Computed values

| formula | system | method | remark | mean energy of the second-lowest minority-spin Te p level in the conduction band (above the valence band edge) [eV] | bottom of the second-lowest minority-spin Te p level in the conduction band (above the valence band edge) [eV] | top of the second-lowest minority-spin Te p level in the conduction band (above the valence band edge) [eV] | filling of the second-lowest minority-spin Te p level in the conduction band [%] | share on Te of the second-lowest minority-spin Te p level in the conduction band [%] |
|---|---|---|---|---|---|---|---|---|
| β-Ga2O3 (C2/m) with Te on 4.17% of the Ga sites (1.6×10²¹ cm⁻³) | periodic array of neutral dopants, site beside 6 O, at the undoped r2SCAN lattice, site symmetry m, no spin-orbit coupling | DFT-r2SCAN | not checked against measurements; another form is close in energy, and other methods may prefer it | 5.79 | 5.34 | 6.35 | 0.0 | 34 |